Simulation summary

crystal; case; functional; remark; shortest bond length N-C [Å]; longest bond length N-C [Å]; bond length N-Zr [Å]; height above the adsorbate-free surface's top heavy atom [Å]
(101) surface of α-cristobalite SiO2 with a single-silanol density of 4.9 nm⁻²; "N atom (in C9H17N2O3Zr; bonded to 2 C and Zr; one of 2 alike) of the adsorbed product of the step O-Zr(C5H5)(NMe2)2* + O3 → O-Zr(NMe2)2(C5H5O3)* (earlier: ZrCp(NMe2)3 binds at O-H and loses NMe2 as HNMe2), areal coverage of 0.61 per square nanometer"; r²SCAN+rVV10; the product may have lower forms; 1.44; 1.46; 2.03; 2.1